Cd2HgZnSe4 in Cm (-1% biaxial strain in the (001) plane) was studied in DFT (PBE) (remark: doubtful: the gap is so narrow that the bands may be crossed or inverted), where its computed bandgap energy equals 0.10 eV.